Calculated properties

Calculations on tetragonal (CH₄)(S₈)₂ (#81) with r2SCAN+rVV10 yield a modulus of rigidity (G) of 6 GPa and a Young modulus of 14 GPa.